According to GGA-PBEsol, SnZnO3 [#155] has an arithmetic mean of the Voigt and Reuss shear moduli of 56.16 GPa, an isotropic Young's modulus in the Voigt–Reuss–Hill (VRH) scheme of 151.8 GPa, an elastic constant C11 of 273.6 GPa and an elastic constant C12 of 153.9 GPa.
At the SevenNet-0 (machine-learned potential) level, Ir3Mn [#194] (remark: not the ground state) shows an arithmetic mean of the Voigt and Reuss shear moduli of 63.97 GPa, an isotropic Young's modulus in the Voigt–Reuss–Hill (VRH) scheme of 176.3 GPa, an elastic constant C11 of 337.2 GPa, an elastic constant C12 of 204.1 GPa, an elastic constant C13 of 177.9 GPa and an elastic constant C33 of 367.4 GPa.